Calculated properties

* tetragonal CaInLa₂N in P4/mmm, tetragonal: DFT-PBEsol density of states within about 0.2 eV of the Fermi level 0.496 states/eV per atom, shear modulus (Hill average) 43.52 GPa, Young's modulus (Hill average) 107.2 GPa, elastic constant C11 137.2 GPa, elastic constant C12 35.71 GPa, elastic constant C13 37.81 GPa
* Sc2Ti3N4 in P-3m1: BEEF-vdW (remark: doubtful) density of states within about 0.2 eV of the Fermi level 0.443 states/eV per atom
* tetragonal BaCaMg in I4mm, tetragonal, -1% biaxial strain in the (110) plane: DFT-r2SCAN density of states within about 0.2 eV of the Fermi level 1.032 states/eV per atom, mean Fermi velocity 3.432 10⁵ m/s, energy relative to the unstrained cell 0.980 meV/atom, mean in-plane stress, positive in tension -0.420 GPa
* monoclinic AgCu₃In in Cm, monoclinic: DFT-r2SCAN density of states within about 0.2 eV of the Fermi level 0.275 states/eV per atom
* tetragonal Hf₂RuZr in P4mm, tetragonal: DFT (LDA) density of states within about 0.2 eV of the Fermi level 0.975 states/eV per atom, mean Fermi velocity 3.814 10⁵ m/s
* tetragonal InV₂ in I4/mmm, tetragonal, +3% uniaxial strain along [001]: optB88-vdW density of states within about 0.2 eV of the Fermi level 0.729 states/eV per atom, mean Fermi velocity 3.471 10⁵ m/s, energy relative to the unstrained cell 6.098 meV/atom, uniaxial stress, positive in tension 4.071 GPa
* hexagonal BNi₆Si₂ in P6̄2m, hexagonal: BLYP density of states within about 0.2 eV of the Fermi level 0.452 states/eV per atom
* trigonal Ag₃Al₂Cu in P3m1, trigonal: DFT-r2SCAN density of states within about 0.2 eV of the Fermi level 0.249 states/eV per atom, Drude plasma energy (mean over directions) 6.457 eV, Drude plasma energy (in the basal plane) 6.184 eV, Drude plasma energy (along c) 6.971 eV, resistivity times mean free path, ρλ (mean over directions) 12.98 10⁻¹⁶ Ω m², resistivity times mean free path, ρλ (in the basal plane) 13.43 10⁻¹⁶ Ω m²
* Pd: rSCAN density of states within about 0.2 eV of the Fermi level 2.165 states/eV per atom, mean Fermi velocity 2.926 10⁵ m/s, Drude plasma energy (mean over directions) 7.280 eV, resistivity times mean free path, ρλ (mean over directions) 4.452 10⁻¹⁶ Ω m² [experimental value: plasma energy 6.5 eV (crystalline, Drude range up to 0.16 eV, damping 0.16 eV, optical)]
* hexagonal AlB₂ in P6/mmm, hexagonal: SOGGA density of states within about 0.2 eV of the Fermi level 0.123 states/eV per atom
* tetragonal Al₂PtTi in P4/mmm, tetragonal: WC density of states within about 0.2 eV of the Fermi level 0.517 states/eV per atom, mean Fermi velocity 4.664 10⁵ m/s
* tetragonal LaNiSb₂ in P4/nmm, tetragonal, +1% biaxial strain in the (110) plane, other dimensions held: DFT-HSE06 density of states within about 0.2 eV of the Fermi level 0.413 states/eV per atom, energy relative to the unstrained cell 2.556 meV/atom, mean in-plane stress, positive in tension 1.612 GPa
* HfZr2MoN4 in P2/m: DFT-r2SCAN density of states within about 0.2 eV of the Fermi level 0.271 states/eV per atom
* YAgZnAl2 in I4mm, on the lattice of YCuZnAl2: DFT-PBEsol density of states within about 0.2 eV of the Fermi level 0.395 states/eV per atom
* WAlO4 in Cmmm, +2% biaxial strain in the (001) plane, other dimensions held: DFT-r2SCAN density of states within about 0.2 eV of the Fermi level 0.177 states/eV per atom, energy relative to the unstrained cell 14.93 meV/atom, mean in-plane stress, positive in tension 11.47 GPa
* monoclinic Al₂Br₄HgPb in C2/m, monoclinic: BEEF-vdW density of states within about 0.2 eV of the Fermi level 0.174 states/eV per atom